Simulation summary

Formula, Case, Method, Remark, Result
Ta₂O₅ in the amorphous state, "reaction Ta-O + HCl → Ta-Cl + H-O of one molecule with one Ta-O bond, mean over 3 typical bonds", rev-vdW-DF2 on r2SCAN+rVV10 geometries, the same calculation in r2SCAN+rVV10 missed its lab check on reaction energies; a learned potential made the glass; the search is unsure in glasses with a metal; many such bonds gave no path; at some sites the attacked bond doesn't fully break, overall reaction energy from the free gas molecule and guest-free glass to the product (negative if downhill) 1.27 eV
reaction Al(dmap)Cl2* → Al(dmap)Cl* + Cl* on Al-terminated Ni2Al3(10-11), dmap: 1-dimethylamino-2-propoxide, RPBE//rev-vdW-DF2, this method puts whole depositions too far uphill, "energy change of the surface reaction, each species adsorbed on its own -0.52 eV"
Langmuir–Hinshelwood step cyclo[CH(O)CH₂CH₂CHCHCH₂CH₂CH](a) + O(a) → cyclo[CCH(O)CH₂CH₂CHCHCH₂CH₂](a) + OH(a) over Rh(100), -, optB88-vdW//rev-vdW-DF2, not checked against measurements, "energy change of the surface reaction, each species adsorbed on its own -0.71 eV"
dissociation of adsorbed cyclo[CH(SiCl₃)CHCHCHCH] into adsorbed cyclo[CH(SiCl₂)CHCHCHCH] and adsorbed Cl on the Mo/Si-terminated tetragonal MoSi₂(110) slab, -, RPBE//rev-vdW-DF2, not checked against measurements, "energy change of the surface reaction, each species adsorbed on its own -0.85 eV"
reaction dmap* → CH3N(CH3)CH2C(CH3)O* + H* on Al/Ni-terminated NiAl(110) precovered with 2.4 dmap per nm², "1.64 nm² cell, dmap: 1-dimethylamino-2-propoxide", RPBE//rev-vdW-DF2, "not checked against measurements; the layer rearranges into a higher form than its reference, and a lower one may exist; the layer rearranges into a lower form than its reference; the layer has a lower arrangement that the search missed", "energy change of the surface reaction, each species adsorbed on its own -0.11 eV"
the reaction Hf(cyclo[CCHCHCHCH])Cp(NH)Cl* → HfCp(NH)Cl* + cyclo[CCHCHCHCH]* on Hf/N-terminated HfN(100), -, optB88-vdW//rev-vdW-DF2, this method puts whole depositions too far uphill, "energy change of the surface reaction, each species adsorbed on its own 0.31 eV"
H-covered InN(0001), "reaction In(CH3)3(g) + H* → In(CH3)2* + CH4(g) (exchange with a surface group; the molecule's C atom bonds to the surface group's H atom, and the rest of the molecule stays on the surface) at a surface In atom, H on three top atoms in four, 1.30 nm² cell", r2SCAN+rVV10, not checked against measurements; a carrier lies partly on the slab's underside; other bonds change too; the product isn't quite the equation's, "product-complex energy relative to the separated reactants (products adsorbed, not yet desorbed) -1.92 eV"
bond cleavage in CH₃CH₂I* yielding C₂H₅* and I* on the (0001) facet of Ru after preadsorption of 1.9 C5H4Et per nm², 1.59 nm² cell, r2SCAN+rVV10//rev-vdW-DF2, not checked against measurements, "energy change of the surface reaction, each species adsorbed on its own -1.58 eV"
amorphous In2O3, "reaction In-O + CH3OH → In-OCH3 + H-O of one molecule with one In-O bond, mean over 3 typical bonds", r2SCAN+rVV10, this method missed its lab check on reaction energies; a learned potential made the glass; the search is unsure in glasses with a metal; many such bonds gave no path; at some sites the attacked bond doesn't fully break; at some sites it includes a lasting rearrangement of the glass, overall reaction energy from the free gas molecule and guest-free glass to the product (negative if downhill) 3.03 eV
RuHF₄* → RuF₄* + H* on Al/Ru-terminated RuAl(110), -, optB88-vdW//rev-vdW-DF2, this method puts whole depositions too far uphill, "energy change of the surface reaction, each species adsorbed on its own -0.85 eV"
bare amorphous Al2O3, "etch step (*Cl)(*O)(*OH)2AlCl2 → the surface without it + AlCl3(g) (AlCl3 leaving; once the site has reacted with 3 HCl), at the Al that starts bonded to O at 1.87, O at 1.94, O at 1.99, Cl at 2.25, Cl at 2.35 and Cl at 2.43 Å, whose 1.94 Å bond breaks, whose 1.87 Å bond breaks, whose 1.99 Å bond breaks, 1.11 nm² cell", HSE06-D3(BJ)//r2SCAN+rVV10, not checked against measurements; it's only for a move to another site; one patch of a glass that a learned potential made, "reaction energy to the adsorbed final state, before desorption 0.16 eV"
CH₃N(CH)CHCH* → CH₃NCH* + C₂H₂* on Co/Si-terminated CoSi₂(110), -, optB88-vdW//rev-vdW-DF2, not checked against measurements, "energy change of the surface reaction, each species adsorbed on its own -0.45 eV"
CH₃CH₂I* → C₂H₅* + I* on Ir(111) already carrying 2.9 × 10¹⁴ PF₃/cm², 1.03 nm² cell, rev-vdW-DF2, not checked against measurements, "energy change of the surface reaction, each species adsorbed on its own -1.18 eV"
"Al(CH₃)Cl* → Al(CH₃)* + Cl* on D0₂₃-ZrAl₃(110), Al-terminated", -, r2SCAN+rVV10//rev-vdW-DF2, this method puts whole depositions too far uphill, "energy change of the surface reaction, each species adsorbed on its own -0.11 eV"
"a-Si₂N₂O (1.7 NH₂ nm⁻², 3.4 OH nm⁻², 3.4 NH nm⁻²)", "etch step (*NH)(*O)SiF2 + HCl(g) → (*NH)SiClF2 + *OH (HCl breaking the Si-O back bond; once the site has reacted with 1 HF), at the Si that starts bonded to F at 1.58, F at 1.60, O at 1.62 and N at 1.68 Å, whose 1.62 Å bond breaks, 1.18 nm² cell", HSE06-D3(BJ)//r2SCAN+rVV10, "not checked against measurements; one patch of a glass that a learned potential made; one site of one small amorphous model; the surface is metastable, as it has a lower form", energy of reaction from isolated reactants to product at the most favorable site sampled -0.26 eV
reaction Al(hfac)Cl2* → Al(hfac)Cl* + Cl* on Al/Cu-terminated θ-CuAl2(101), hfac: hexafluoroacetylacetonate, r2SCAN+rVV10//rev-vdW-DF2, this method puts whole depositions too far uphill; the surface itself rearranges, "energy change of the surface reaction, each species adsorbed on its own -0.73 eV"